DFT results

Crystal	Space group	System	Functional	Remark	Result
CHCH(C)O* dissociation into CHCHO* and C* on Ir(211)	-	-	r²SCAN+rVV10//rev-vdW-DF2	the same calculation in rev-vdW-DF2 missed its lab check	activation barrier from the adsorbed reactant 0.63 eV
gaseous SiMe2(OH)	-	name: hydroxodimethylsilicon	ωB97M-V//ωB97X-D3(BJ)	-	Si 3p share of the extra electron's orbital in the relaxed anion 53 %; Si 3s share of the extra electron's orbital in the relaxed anion 21 %; H 1s share of the extra electron's orbital in the relaxed anion 7 %; O 2p share of the extra electron's orbital in the relaxed anion 6 %; C 2p share of the extra electron's orbital in the relaxed anion 5 %; share of the extra electron's orbital in the relaxed anion that lies outside the free atoms' occupied shells 6 %
A-lanthanum(III) oxide	-	C_O defect, charge -1, spin 1/2, on the O site with 6 La at a mean 2.73 Å, about D3d symmetry, nucleus: C with 6 La at 2.73 to 2.74 Å, part of the defect and with the most spin	DD-PBE0 on HSE06 geometries	-	isotropic ¹³C hyperfine coupling a 16.0 MHz; axial ¹³C hyperfine coupling b (A∥ = a + 2b) 55.4 MHz; net spin on the atom (in its Voronoi cell) 0.795 electrons
lone Ru ad-atom on Co(10-10)	-	-	RPBE	the same calculation in r2SCAN+rVV10 missed its lab check on barriers	hopping diffusion barrier in the easiest direction 0.082 eV; hopping diffusion barrier in the second easiest direction 1.098 eV; barrier for exchange with a surface atom 0.966 eV
Zn at the [0001]-tilt Σ7 (21-30) symmetric grain boundary in hcp Ru	-	substituting for Ru, 1.64 solute atoms per nm²	r²SCAN + Landauer transport	this method missed its lab check on pure metals' clean boundaries; may not be converged	specific resistance added to the clean boundary's 0.137 fΩ m²; specific resistance 0.712 fΩ m²; mean electron reflection probability 51.1 %; Landauer conductance per area 0.7172 ×10¹⁵ S/m²
dissociative ionization of gas-phase BClI2 by electron impact to give BClI⁺ + I + 2e⁻	-	-	B2GP-PLYP-D3(BJ)//ωB97X-D3(BJ)	not checked against measurements	thermochemical threshold energy at 0 K 10.32 eV
B3 aluminium arsenide	-	Rh_Al defect	DD-RSH-CAM	less sure for a partly filled d or f shell	transition level above valence band (+1/0) 0.60 eV; transition level below conduction band (+1/0) 1.64 eV; transition level above valence band (0/-1) 1.12 eV; transition level below conduction band (0/-1) 1.11 eV
gaseous IrO(OH)	-	name: hydroxooxoiridium	ωB97X-D3(BJ)	-	zero-point energy 0.430 eV
bare Mo(110) slab	-	(diisopropylamino)silane adsorbed on a full inhibitor layer of aniline (bound by aniline → C6H6N* + ½ H2; 2.6 per nm²), 1.54 nm² cell	transition-state theory on rev-vdW-DF2//r²SCAN+rVV10	not checked against measurements; with estimated vibrations	log10 of the rate constant of molecular desorption in s⁻¹ (150 °C) 12.7
shorted MIM capacitor with a wurtzite Al0.67Sc0.33N(0001) dielectric and Al(111) electrodes	-	8 cation planes thick, ordered alloy with zigzag chains of the rarer cation, fcc Al strained to fit the film, abrupt single-domain model, with 1/3 F added for each outermost cation at its top interface, at the bottom electrode	PBEsol on r²SCAN+rVV10 geometries	the same calculation in r2SCAN+rVV10 missed its lab check; an electrode reconstructed; includes any change in the interface's bonding	change in the electron barrier on polarization switching (pointing away from the electrode minus toward it) -0.19 eV
amorphous HfO2 with 6.7 OH per nm²	-	C atom (bonded to 3 H and Al; C-Al 1.99 Å) of intact adsorbed AlMe3, coverage 0.84 per nm²	PBEsol ΔSCF on r²SCAN+rVV10 geometries	not checked against measurements; one small patch, and a learned potential made the glass; a bond of the surface opens	core-level C 1s binding-energy shift (relative to C bonded to 3 H and Al in gaseous AlMe3) -1.51 eV
amorphous Al2O3 with 7.2 OH per nm²	-	reaction MoCl5 → MoCl4* + Cl* at a full inhibitor layer of pyrrole (bound by pyrrole + OH* → C4H4N* + H2O; 2.7 per nm²), 1.11 nm² cell	optB88-vdW//r²SCAN+rVV10	not checked against measurements; one patch of a glass that a learned potential made; the slab has a lower form	transition-state energy (relative to the separated reactants) -0.55 eV; activation barrier (from the adsorbed state) 0.99 eV; shift of the transition-state energy by the inhibitor (inhibited less uninhibited surface, each at its best site) 1.03 eV; reaction energy (from the separated reactants to the adsorbed products) -0.89 eV
YZnSn2	P4/nmm	r2SCAN structure	r²SCAN + SOC + Boltzmann transport with a constant mean free path	not checked against measurements	transverse orbital magnetoresistance Δρ/ρ (averaged over three axes, with field times mean free path at 100 T nm) 2.6 %; transverse orbital magnetoresistance Δρ/ρ (averaged over three axes, with field times mean free path at 1000 T nm) 66 %; longitudinal orbital magnetoresistance Δρ/ρ (averaged over three axes, with field times mean free path at 100 T nm) 1.6 %; longitudinal orbital magnetoresistance Δρ/ρ (averaged over three axes, with field times mean free path at 1000 T nm) 35 %
La3Ni3Zn	Cmcm, No. 63	r2SCAN structure, axes a < b < c	r²SCAN + SOC + Boltzmann transport with a constant relaxation time	the same calculation in r2SCAN missed its lab check on Hall coefficients for a constant mean free path; a component's sign depends on the scattering that is assumed	ordinary weak-field Hall coefficient at 295 K (negative if electron-like) (field along a) -5.12 ×10⁻¹⁰ m³/C; ordinary weak-field Hall coefficient at 295 K (negative if electron-like) (field along b) -0.705 ×10⁻¹⁰ m³/C; ordinary weak-field Hall coefficient at 295 K (negative if electron-like) (field along c) -2.68 ×10⁻¹⁰ m³/C; ordinary weak-field Hall coefficient at 295 K (negative if electron-like) (averaged over directions) -2.83 ×10⁻¹⁰ m³/C
amorphous In-Ga-Zn-O (In:Ga:Zn = 1:1:2)	-	O atom (bonded to 1 Ga and 2 Zn at 1.88 to 2.08 Å), defect-free, quenched sample 4	r²SCAN with semicore states	such values missed their lab check; a learned potential made the glass	quadrupole coupling C_Q of ¹⁷O 4.45 MHz
AlMe3 adsorbed on β-Si3N4(0001) with 6.0 Si-H and 6.0 NH per nm²	-	coverage 0.67 per nm², intact	RPA+rSE@PBEsol//r²SCAN+rVV10	not checked against measurements; counts from the monomer, though the vapour can be largely dimers	adsorption energy (negative if bound) -0.99 eV